r2SCAN run on CoCu2Al2 (space group R3m), Si substituting for Al (next to 9 Al and 3 Co), 1 in 14 (remark: doubtful) finished: net spin moment of the cell = 10.1 μB
PBEsol run on HfSnO4 (space group #65), bismuth on the tin site (Bi_Sn), 1 in every 8 substituted finished: net spin moment of the cell = 0.926 μB, largest spin moment on one atom = 0.144 μB
r2SCAN run on Ni5AuCu2In4 (space group P3m1), Co substituting for Cu (next to 3 Au, 5 In and 6 Ni), 1 in 6 (remark: doubtful) finished: net spin moment of the cell = 2.544 μB
r²SCAN+rVV10 run on In6Ga2PtO8 (space group Fm-3m), Cd substituting for In, 1 in 12 finished: net spin moment of the cell = 1 μB, largest spin moment on one atom = 0.065 μB
PBEsol run on CsMg4PAs2 (space group #123), tin on the phosphorus site (Sn_P), 1 in every 4 substituted finished: net spin moment of the cell = 0.920 μB, largest spin moment on one atom = 0.156 μB
r2SCAN run on In2BP3 (space group I-4m2), Fe substituting for In, 1 in 10 (remark: doubtful) finished: net spin moment of the cell = 0.999 μB
LDA run on Hf2Zr2S7Se (space group #156), neutral native hafnium interstitial (Hf_i), supercell of 48 atoms (remark: doubtful) finished: net spin moment of the cell = 0.000 μB
PBEsol run on KGdS2 (space group #166), neutral missing gadolinium atom (v_Gd), supercell of 28 atoms finished: net spin moment of the cell = 39 μB, largest spin moment on one atom = 6.763 μB
PBEsol+D3(BJ) run on antiperovskite Sr3GeO (space group #62), selenium on the germanium site (Se_Ge), 1 in every 8 substituted (remark: doubtful) finished: net spin moment of the cell = 0.180 μB, largest spin moment on one atom = 0.023 μB
PBEsol+SOC run on Zn13Fe2S6Se9 (space group P1), close pair finished: net spin moment of the cell = 7.997 μB, largest spin moment on one atom = 3.322 μB, largest orbital moment on one atom, in size = 0.129 μB
r2SCAN run on ZnTiSiO5 (space group #9), antimony on the silicon site (Sb_Si), 1 in every 4 substituted finished: net spin moment of the cell = 1 μB, largest spin moment on one atom = 0.161 μB
r2SCAN run on beta′-MoO3 (space group P21/c), Cu substituting for Mo (site 2 of 2), 1 in 8 finished: net spin moment of the cell = 5 μB, largest spin moment on one atom = 1.146 μB